Calculated properties

At the optB88-vdW level, rhombohedral C5 Mo2 Si3 (space group R3m) (uniaxially strained by -1.5% along [0001], zero transverse strain) shows a DOS near E_F (about ±0.2 eV) of 0.332 states/eV per atom.